Formula & Space group & System & Theory & Result & observed \\
\hline
ScNiC2 & P4/nmm & - & DFT (r2SCAN) & formation energy -0.37 eV atom⁻¹ & - \\
Sr$_{3}$InB$_{3}$O$_{9}$ & R$\bar{3}$, rhombohedral & - & DFT (r2SCAN) & density 4.67 g/cc; E$_{hull}$ (compound itself excluded from the hull) -17 meV/atom; atomisation energy per atom 6.11 eV atom⁻¹ & - \\
Cu$_{2}$CoO$_{5}$B & P2$_{1}$/c, monoclinic & - & r²SCAN+U & total magnetic moment per atom 0.00 Bohr magnetons per atom & - \\
Zr$_{3}$Li$_{2}$N$_{4}$ & P6$_{3}$/mmc, hexagonal & (0001) facet & DFT (r2SCAN) & surface energy σ 0.49 J m⁻² & - \\
GaFe$_{2}$Mo$_{3}$N & Fd$\bar{3}$m, cubic & - & DFT (r2SCAN) & formation energy -0.27 eV atom⁻¹ & - \\
Ti3Ag5Au2C2 & P-3m1 & - & DFT (r2SCAN) & volume per atom 15.2 Å³ per atom & - \\
AgPd$_{3}$Ca$_{4}$ & Im$\bar{3}$m, cubic & spin-orbit: if heavy & DFT (r2SCAN) & ρ(300 K) for 8 nm × 8 nm wire (r2SCAN, SOC-corrected where applicable) 24.9 μΩ cm & - \\
TiMn$_{2}$Si & Fm$\bar{3}$m, cubic & - & DFT-PBEsol & average linear CTE at 300 K from full quasi-harmonic PBEsol calculations 8.0 10⁻⁶/K; PBEsol share of the thermal expansion from γ > 0 modes offset by γ < 0 modes at 300 K 0.00 % & - \\
pyrochlore Sn$_{2}$Lu$_{2}$O$_{7}$ & - & temperature: 300, grain: 20 & Boltzmann equation in r²SCAN & isotropic average of the lattice thermal conductivity tensor at 300 K (Boltzmann transport, r2SCAN meta-GGA) 2.30 W m⁻¹ K⁻¹; lowest principal lattice thermal conductivity at 300 K from the phonon Boltzmann equation with r2SCAN force constants 2.30 W m⁻¹ K⁻¹; r2SCAN Boltzmann-transport lattice thermal conductivity anisotropy (highest/lowest direction) at 300 K 1.00; mean relative phonon linewidth at 300 K (BTE, r2SCAN) 5.60 %; proportion of κ$_{L}$ due to wave-like phonon tunnelling at 300 K (Boltzmann equation, r2SCAN) 25.50 %; average lattice thermal conductivity at 300 K for a grain size of 20 nm (r2SCAN) 1.4 W m⁻¹ K⁻¹ & - \\
Tl2Ag2HgZn3As4Se12 & C2 & (10-1) surface & DFT (r2SCAN) & surface energy σ 0.32 J m⁻² & - \\
PdCoFe$_{2}$ & Fm$\bar{3}$m, cubic & - & DFT (r2SCAN) & formation energy -0.01 eV atom⁻¹ & - \\
Al$_{3}$PtCo$_{2}$ & P$\bar{3}$m1, trigonal & - & DFT (r2SCAN) & formation energy -0.72 eV atom⁻¹ & - \\
AlGe8Sb & Pmn21 & (010) surface & r²SCAN+rVV10 & E$_{vac}$ − E$_{VBM}$ 4.45 eV & - \\
PdCa$_{2}$H$_{4}$ & Pnma, orthorhombic & - & DFT (r2SCAN) & density 3.67 g/cc; E$_{hull}$ (compound itself excluded from the hull) 17 meV/atom; atomisation energy per atom 3.15 eV atom⁻¹ & - \\
Zn$_{2}$Co$_{4}$MnZr & R$\bar{3}$m, rhombohedral & - & DFT (r2SCAN) & shear modulus μ 66 GPa; elastic modulus (E) 171 GPa & - \\
ZnNi$_{3}$Y$_{4}$ & Pmm2, orthorhombic & - & DFT (r2SCAN) & volume per atom 20.8 Å³ per atom & - \\
MgYSi & P6$_{3}$/mmc, hexagonal & - & DFT (r2SCAN) & volume per atom 21.8 Å³ per atom & - \\
CaAl2SiS6 & P4/ncc & - & DFT (r2SCAN) & bulk modulus K 31 GPa & - \\
B$_{2}$O$_{3}$ & Pbca, orthorhombic & - & DFT (r2SCAN) & density 3.13 g/cc; E$_{hull}$ (compound itself excluded from the hull) 44 meV/atom; atomisation energy per atom 6.68 eV atom⁻¹ & B2O3 (amorphous, glass): density = 1.83 g/cm³ (water-free reference density); B2O3 (hexagonal, P3121): cohesive energy = 6.4718 eV per atom (0 K) \\
Al$_{9}$Rh$_{4}$Sc$_{11}$ & Cmmm, orthorhombic & - & DFT (r2SCAN) & total magnetic moment per atom 0.00 Bohr magnetons per atom & - \\
Ga$_{2}$CaO$_{4}$ & Pnma, orthorhombic & - & DFT-PBEsol & shear modulus μ 55 GPa; elastic modulus (E) 144 GPa & - \\
Zn7CoTe8 & F-43m & - & r²SCAN+rVV10 & volume per atom 27.9 Å³ per atom & - \\
SnGa$_{3}$Mn$_{11}$Ta & Pm$\bar{3}$m, cubic & - & DFT (r2SCAN) & total magnetic moment per atom 1.00 Bohr magnetons per atom & - \\
Al$_{8}$Ni$_{6}$MgTb$_{2}$Si & Cmmm, orthorhombic & - & DFT-PBEsol & formation energy -0.64 eV atom⁻¹ & - \\